{"compound": "orthorhombic LiZnCl3", "space_group": "Cmc2_1", "method": "vdW-DF3-opt2", "hole mass (harmonic mean over directions) [m_e]": 1.294}
{"compound": "monoclinic Sr6AsP2At3", "space_group": "C2/m", "method": "DFT-r2SCAN", "hole mass (harmonic mean over directions) [m_e]": 0.694, "shear modulus (Hill average) [GPa]": 18.68, "Young's modulus (Hill average) [GPa]": 46.34, "energy of mixing from Sr2PAt and Sr2AsAt in the R-3m structure [meV/atom]": 0.453, "Poisson's ratio (Hill average)": 0.240, "longitudinal speed of sound in a polycrystal [km/s]": 3.341}
{"compound": "monoclinic Ca2Mn3ReO16", "space_group": "Cm", "method": "r2SCAN+D3(BJ)", "remark": "doubtful", "hole mass (harmonic mean over directions) [m_e]": 4.426}
{"compound": "rhombohedral Cs3AlGa2Bi3H3", "space_group": "R3", "method": "DFT (LDA)", "remark": "doubtful: the gap is so narrow that the bands may be inverted", "hole mass (harmonic mean over directions) [m_e]": 0.042}
{"compound": "monoclinic ordered Mg0.5Zn0.5Te0.125S0.125Se0.75", "space_group": "Cm", "method": "DFT-r2SCAN", "hole mass (harmonic mean over directions) [m_e]": 0.406}
{"compound": "monoclinic ordered MoSSe0.5Te0.5", "space_group": "C2/m", "system": "2D form, 3L", "method": "DFT (LDA)", "hole mass (harmonic mean over directions) [m_e]": 1.178}
{"compound": "cubic ordered ZrAuAl0.25Ga0.75", "space_group": "P-43m", "method": "DFT-HSE06", "hole mass (harmonic mean over directions) [m_e]": 0.472, "shear modulus (Hill average) [GPa]": 59.28, "Young's modulus (Hill average) [GPa]": 154.2, "energy of mixing from ZrAuGa and ZrAuAl in the F-43m structure [meV/atom]": -0.260, "Poisson's ratio (Hill average)": 0.301, "longitudinal speed of sound in a polycrystal [km/s]": 4.709}
{"compound": "orthorhombic RbKPtTe2", "space_group": "Imm2", "method": "DFT-PBEsol", "remark": "doubtful", "hole mass (harmonic mean over directions) [m_e]": 1.574}
{"compound": "tetragonal Fr2SnI4", "space_group": "I4/mmm", "method": "r2SCAN+SOC", "hole mass (harmonic mean over directions) [m_e]": 0.143}
{"compound": "Sc2O2ClBr", "space_group": "Pmm2", "system": "sheet, 1 layer", "method": "N12", "hole mass (harmonic mean over directions) [m_e]": 1.213}
{"compound": "Cs5HF4", "space_group": "I4/m", "method": "PBEsol+D3(BJ)", "remark": "doubtful", "hole mass (harmonic mean over directions) [m_e]": 1.681}
{"compound": "trigonal RbSnInCl6", "space_group": "P312", "method": "MS1", "remark": "doubtful", "hole mass (harmonic mean over directions) [m_e]": 7.179}
{"compound": "Ga2AlB2As5", "space_group": "R3m", "method": "DFT (LDA)", "remark": "doubtful: the gap is so narrow that the bands may be inverted", "hole mass (harmonic mean over directions) [m_e]": 0.162}
{"compound": "monoclinic Ca2MnBr6", "space_group": "C2/m", "system": "2D form, 1 layer thick", "method": "rVV10", "hole mass (harmonic mean over directions) [m_e]": 1.192, "largest spin moment on one atom [μB]": 4.529}
{"compound": "monoclinic ordered In0.6Al0.4P", "space_group": "C2", "method": "DFT-PBEsol", "hole mass (harmonic mean over directions) [m_e]": 0.238, "shear modulus (Hill average) [GPa]": 37.47, "Young's modulus (Hill average) [GPa]": 96.43, "Poisson's ratio (Hill average)": 0.287, "Vickers hardness (empirical estimate) [GPa]": 5.658}
{"compound": "Li2Pb2S3", "space_group": "C2/m", "method": "DFT-r2SCAN", "hole mass (harmonic mean over directions) [m_e]": 0.662, "shear modulus (Hill average) [GPa]": 19.26, "Young's modulus (Hill average) [GPa]": 47.33, "Poisson's ratio (Hill average)": 0.229, "longitudinal speed of sound in a polycrystal [km/s]": 3.185, "transverse speed of sound in a polycrystal [km/s]": 1.889}
{"compound": "tetragonal Na2CuCaYS4", "space_group": "P-42m", "method": "DFT-PBEsol", "hole mass (harmonic mean over directions) [m_e]": 1.507}
{"compound": "triclinic Cs2Rb2K4Pd3PtTe8", "space_group": "P1", "method": "DFT-PBEsol", "hole mass (harmonic mean over directions) [m_e]": 0.534, "energy of mixing from CsRbK2Pt2Te4 and CsRbK2Pd2Te4 in the C2 structure [meV/atom]": 0.761}
{"compound": "tetragonal ordered ZnSe0.25S0.25Te0.5", "space_group": "I-4", "method": "DFT-PBEsol", "hole mass (harmonic mean over directions) [m_e]": 0.251, "shear modulus (Hill average) [GPa]": 27.41, "Young's modulus (Hill average) [GPa]": 71.33, "highest zone-centre vibration of the computed cell [cm⁻¹]": 289.6, "energy of mixing from Zn2SeTe and Zn2STe in the I-42d structure [meV/atom]": 1.176, "Poisson's ratio (Hill average)": 0.301}
{"compound": "trigonal In3AlGa2As3Sb3", "space_group": "P31m", "method": "DFT-r2SCAN", "remark": "doubtful: the gap is so narrow that the bands may be inverted", "hole mass (harmonic mean over directions) [m_e]": 0.082}
{"compound": "CsBi2F7", "space_group": "Cmmm", "method": "DFT-PBEsol", "hole mass (harmonic mean over directions) [m_e]": 0.789, "shear modulus (Hill average) [GPa]": 17.04, "Young's modulus (Hill average) [GPa]": 45.88, "Poisson's ratio (Hill average)": 0.347, "longitudinal speed of sound in a polycrystal [km/s]": 3.532}
{"compound": "orthorhombic Zr3SnO8", "space_group": "Immm", "method": "DFT-HSE06", "hole mass (harmonic mean over directions) [m_e]": 1.790, "energy of mixing from SnO2 and ZrO2 in the P42/mnm structure [meV/atom]": 18.63}
{"compound": "rhombohedral Cu2TeBr6", "space_group": "R-3", "method": "r2SCAN+D3(BJ)", "remark": "doubtful", "hole mass (harmonic mean over directions) [m_e]": 2.070}
{"compound": "orthorhombic ordered Ba0.5Sr1.5MgS2Br2", "space_group": "Amm2", "method": "DFT-PBEsol", "remark": "doubtful", "hole mass (harmonic mean over directions) [m_e]": 0.746}